Calculated properties

With optB88-vdW//rev-vdW-DF2, we obtain for Mo(PF3)6* dissociation to Mo(PF3)5* + PF3* on Mo3Si(110)-Si (remark: this method puts whole depositions too far uphill; a ligand is bound by another atom than usual) a reaction energy for separately adsorbed reactants and products of -0.98 eV. With ωB97M-V//ωB97X-D3(BJ), we obtain for Al⁺ production from gas-phase AlCl⁺ by loss of atomic chlorine (remark: not checked against measurements) a 0 K dissociation energy of 1.67 eV. With B2GP-PLYP-D3(BJ)//ωB97X-D3(BJ), we obtain for gaseous TiCp(NMe2)3 (name: (cyclopentadienyl)tris(dimethylamido)titanium) (remark: not checked against measurements) a vertical ionization energy of 6.94 eV, an adiabatic ionization energy of 6.47 eV, an electron affinity (adiabatic) of 0.28 eV and a vertical detachment energy (VDE) of the anion of 0.64 eV. With HSE06 on r²SCAN geometries, we obtain for a Ga atom (bonded to 4 O; 3.73 Å from the defect) at an O vacancy holding one H (charge -1; as H on metal; the missing O was bonded to 3 In and 1 Ga; nearest metals Ga at 2.0 Å, Ga at 2.2 Å, In at 2.3 Å, In at 2.3 Å and In at 2.9 Å) in InGaZnO4 (amorphous) (remark: such values missed their lab check; a learned potential made the glass; metals trap two of the electrons, and in HSE06 such forms are almost never as stable as charge +1; includes a lasting rearrangement of the glass) a NQCC C_Q for Ga-71 of 16.7 MHz. With LC-ωPBE-D3(BJ)/SMD//B3LYP-D4, we obtain for the reaction CH3C(O)OOH + SiH2F2 → CH3COOH + SiHF2(OH) in aqueous solution (undissociated solutes at 1 mol L⁻¹ in pure water, no explicit solvent molecules) (remark: checked against only a few measurements) a ΔG_rxn at 25 °C of -458.4 kJ/mol. Calculations on Mo self-diffusion along the Σ19 (116)[1-10] symmetric tilt grain boundary in bcc Mo with RPBE (remark: the same calculation in r2SCAN missed its lab check; may depend on the cell's width) yield a self-interstitial migration barrier along [33-1] (Mo) of 2.62 eV. With rev-vdW-DF2, we obtain for the I-elimination step cyclo[CH(SiI2)CHCHCHCH]* → cyclo[CH(SiI)CHCHCHCH]* + I* on a NiSi(111) slab with Ni/Si termination (remark: this method missed its lab check) an activation energy (Ea) relative to the adsorbed reactant state of 0.13 eV. With DD-RSH-CAM, we obtain for interstitial Ag in wurtzite AlN (space group P63mc) (remark: a lower state may be missing; less sure for a partly filled d or f shell; this method missed its lab check) a transition level ε(+2/+1) measured from the VBM of 0.93 eV and a transition level ε(+2/+1) measured down from the CBM of 5.47 eV. Calculations on the aqueous Ga(OH)2(H2O)-PH2 + HF2⁻ reaction (Ga–P cleavage, GaP cluster model) (1 M etchant, 3 more waters treated explicitly, bond from the metal to the incoming group forms first) with r²SCAN-D4/SMD//B3LYP-D4 (remark: this method missed its lab check; the metal has fewer neighbors than in many solids, so may react far more easily than its film; the metal may hold too few waters; ωB97M-V's barriers on metals are below measured ones) yield a largest free energy barrier at 25 °C measured from the reactants or any preceding on- or off-pathway minimum of 64.7 kJ/mol and a log10(k_Eyring/s⁻¹) per bond at 25 °C with 1 mol/L etchant of 1.5. Calculations on gaseous Nb(OMe)2 (name: dimethoxoniobium) with ωB97M-V//ωB97X-D3(BJ) (remark: not checked against measurements) yield a vertical ionization energy of 6.65 eV, an adiabatic ionization energy of 6.58 eV, an EA_v of 0.51 eV, an electron affinity (adiabatic) of 0.57 eV and a vertical detachment energy (VDE) of the anion of 0.56 eV. Calculations on an O atom (bonded to 1 Ga and 2 Zn; 3.70 Å from the defect) at interstitial H (charge -1; as H on metal; nearest metals Zn at 1.7 Å, Zn at 1.8 Å, Ga at 2.5 Å, Zn at 3.1 Å and Ga at 3.3 Å) in amorphous Ga-Zn oxide (Ga:Zn = 1:1) with r2SCAN (remark: such values missed their lab check; a learned potential made the glass; usually not the lowest form at this charge) yield a ¹⁷O quadrupole coupling C_Q (eQV_zz/h) of 3.75 MHz and an asymmetry ηQ of the quadrupole coupling tensor of 0.69. Calculations on an In atom (bonded to 6 O; 2.61 Å from the defect) at interstitial H (charge +1; as a hydroxyl; nearest metals Zn at 2.2 Å, Ga at 2.4 Å, Zn at 2.4 Å, In at 2.6 Å and In at 2.8 Å) in In-Ga-Zn oxide (amorphous, 2:1:1 metal atomic ratio) with r2SCAN (remark: such values missed their lab check, which had only other elements; a learned potential made the glass) yield a ¹¹⁵In NQCC (C_Q) of 96 MHz and an asymmetry ηQ of the quadrupole coupling tensor of 0.61. With PBEsol on r²SCAN geometries, we obtain for Zn on Ga's site at the extrinsic stacking fault on (0001) in GaN (space group P6_3mc) (defect charge of -1) (remark: not checked against measurements) a dopant segregation energy at the site closest to the fault plane, taken from the side of the polar fault with the lower dopant energy, negative values meaning segregation is favored of 0.171 eV and a minimum segregation energy over sites near the planar fault, for the side of the polar fault on which the defect has the lower energy, negative if bound to the fault of 0.010 eV. With optB88-vdW//rev-vdW-DF2, we obtain for the elementary step *SiN → *N + *Si on the Al/Sc-terminated (111) surface of Al3Sc (remark: the same calculation in rev-vdW-DF2 missed its lab check) an activation energy (Ea) relative to the adsorbed reactant state of 0.83 eV. Calculations on the reaction benzaldehyde → C7H5O* + H* (by C-H scission) on clean (111) facet of Cu (surface cell area 0.88 nm²) with RPBE//r²SCAN+rVV10 (remark: not checked against measurements) yield a ΔEr for forming the adsorbed products from the non-interacting reactants of 1.40 eV. Calculations on monolayer WS2 with an adsorbed Ta_6 cluster (lowest-lying isomer found, unreacted with the support) with r²SCAN+rVV10 (remark: this method missed its lab check; a much lower form may have been missed; rests on an intact structure that is metastable against reacting with the surface; the program warned about an electronic state) yield a ΔE of fission into supported clusters of size 4 and 2 of 6.03 eV. Calculations on S substituting for Mo at the coincidence interface of tetragonal MoSi2(110) with bcc Ta(110) (area per solute 1.06 nm², surface cell ratio 3:7, relative rotation 24.7°, residual Ta strain 1.4% / -3.1%) with RPBE (remark: the same calculation in r2SCAN missed its lab check; an idealized interface, with no sites tried inside the Ta; the conductor would break within itself first) yield a change in ideal work of separation per segregant atom, Rice-Wang thermodynamic model, segregant on the MoSi2 fracture surface (negative if embrittling) of -3.39 eV. With PBEsol, we obtain for a single copper adatom on Ta(110) whose surface layer is a quarter Ir (remark: not checked against measurements; the added element's arrangement is assumed) an Ed (hopping, easiest direction) of 0.534 eV. With rev-vdW-DF2, we obtain for cyclo[CH2CHCHCHCHCH] adsorbed on Mo/Si-terminated tetragonal MoSi2(110) (remark: this method missed its lab check) a formation energy referenced to gas-phase CH4 and H2 of 5.19 eV. Calculations on AlN (wurtzite), Ca content 8.33% and Ge content 8.33% of cation sites (fully relaxed Al40Ca4Ge4N48 supercell, one special quasi-random structure) with HSE06 (remark: the same calculation in r2SCAN+rVV10 missed its lab check) yield an in-plane optical dielectric constant (perpendicular to c) of 4.33 and an ε∞ (E ∥ c) of 4.49. Calculations on the reactant-side complex on the gas-phase pathway from MoOCl4 + cyclo[OSiH2OSiH2OSiH2] to MoO(OSiH2OSiH2OSiH2Cl)Cl3 (singlet; second reactant: a molecular model of a siloxane ring of three Si; surface modeled: silica) with r²SCAN-D4//ωB97X-D3(BJ) (remark: not checked against measurements) yield a H(298 K) − ΣH(free reactants, 298 K) of -31.6 kJ/mol. With r2SCAN, we obtain for MoNi3 (space group Pmmn) (r2SCAN-relaxed structure, a < c < b) a ballistic conductance per unit area across the (001) plane of 0.393 ×10¹⁵ S/m², a ballistic conductance per unit area across the (100) plane of 0.472 ×10¹⁵ S/m², a ballistic conductance per unit area across the (010) plane of 1.19 ×10¹⁵ S/m², a ballistic conductance per unit area across the (110) plane of 0.824 ×10¹⁵ S/m², a ballistic conductance per unit area across the (101) plane of 0.460 ×10¹⁵ S/m² and a ballistic conductance per unit area across the (011) plane of 0.825 ×10¹⁵ S/m². With ωB97X-D3(BJ), we obtain for the gas-phase reaction CH3CH2SH + cyclo[NHSiH2NHSiH2] → CH3CH2SSiH2NHSiH2NH2 (second reactant: a molecular model of a silazane ring of two Si; surface modeled: silicon nitride) (remark: a structure keeps a stray imaginary mode) a reacting Si-N bond distance in reactant 2 of 1.73 Å, a Mayer's bond order for the reacting silicon-nitrogen bond in the second-listed reactant of 1.05 and a Hirshfeld atomic charge of Si at the reaction center in reactant 2 of 0.42 e. With optB88-vdW//rev-vdW-DF2, we obtain for the dissociation of adsorbed CH3NH2 into adsorbed CH2NH2 and H on Ni(111) (remark: the same calculation in rev-vdW-DF2 missed its lab check) an activation energy (Ea) relative to the adsorbed reactant state of 1.00 eV and an ETS relative to the gas-phase reactant of -0.18 eV. With LAK on r²SCAN geometries, we obtain for an In atom (bonded to 6 O; 3.21 Å from the defect) at interstitial H (charge -1; as H on metal; nearest metals In at 1.9 Å, In at 2.3 Å, Zn at 2.6 Å, Zn at 2.9 Å and In at 3.2 Å) in amorphous In-Zn oxide (In:Zn = 5:1) (remark: such values missed their lab check, which had only other elements; a learned potential made the glass; usually not the lowest form at this charge) a ¹¹⁵In NQCC (C_Q) of -297 MHz. Calculations on the N–C complex (N_i–C_i) in 4H-CSi (4H polytype, charge +1, Cs symmetry, atom: the defect's C, with 2 C and 1 Si as neighbours) with r2SCAN yield an ωE (stiffest axis, all other atoms clamped) of 1354 cm⁻¹, a ν̃_E (intermediate-stiffness axis, all other atoms fixed) of 1081 cm⁻¹ and a single-atom vibrational frequency in the softest direction with all other atoms frozen of 496 cm⁻¹. With RPBE on r²SCAN geometries, we obtain for Mg_W in a-W2C (site-averaged) (remark: not checked against measurements; a learned potential made the glass; only 1 site gave a value; sites were chosen for an easy hop of the host's atom) a migration barrier into a neighboring W vacancy of 0.43 eV and an activation energy of the vacancy hop relative to that of W itself (difference in barriers minus vacancy binding) of -0.04 eV. With r²SCAN+rVV10, we obtain for the reaction MoCp2H2 → MoH(C5H5)2* + H* (MoCp2H2 = bis(cyclopentadienyl)dihydridomolybdenum) at a full inhibitor layer of bis(dimethylamino)dimethylsilane (bound by SiMe2(NMe2)2 → SiC4H12N* + C2H6N*; 1.3 per nm²), less one molecule per cell, on clean (110) facet of W (surface cell area 1.48 nm²) a transition-state Bader charge of the reacting W atom of 0.16 e, a transition-state Bader charge of the reacting Mo atom of 0.82 e and a transition-state Bader charge of the reacting H atom of -0.41 e. Calculations on HfCl4 adsorbed on a full inhibitor layer of acetic acid (bound by AcOH → C2H3O2* + ½ H2; 7.6 per nm²), less one molecule per cell, on bare Ru(0001) (1.57 nm² cell) with r²SCAN+rVV10 (remark: the inhibitors move aside, over an unknown barrier) yield a shortest adsorbate–surface Cl–Ru distance (Cl of the adsorbate, Ru of the surface) of 2.45 Å, a shortest Hf–O distance between the molecule and an inhibitor (Hf in the molecule, O in the inhibitor) of 2.00 Å, a z-position of the precursor Hf relative to the top heavy atom of the undisturbed layer of 0.1 Å and a net QTAIM (Bader) charge of the adsorbed species of 0.01 e. With r²SCAN+rVV10, we obtain for the polar Pca2₁ phase of HfO2 with 3.12 cat.% Ba and compensating vacancies on 1.56% of O sites ((111) film, εxx = εyy = -3%, single SQS cell (Hf31BaO63)) (remark: not checked against measurements) a lattice constant a of 5.184 Å, a b-axis lattice constant of 4.965 Å and a c lattice parameter of 5.014 Å. With r2SCAN, we obtain for migration of the N interstitial in AlTi (space group P4/mmm) ((001) in-plane diffusion, highest-lying saddle configuration, nitrogen neighboured by 2 Al and 2 Ti) (remark: run without spin, though r2SCAN would give the crystal moments) a Bader charge on N of -2.20 e and a N Bader volume of 13.5 Å^3. Calculations on an O atom (neighbours Zn at 1.96 Å (which has 4 O), In at 2.17 Å (6 O), In at 2.20 Å (6 O), In at 2.22 Å (6 O)) in amorphous In-Ga-Zn oxide (In:Ga:Zn = 2:1:3) (defect-free, quenched sample 1) with r²SCAN ΔSCF (remark: not checked against measurements; a learned potential made the glass) yield an O 1s BE shift vs. mean O BE of the defect-free film of 0.18 eV.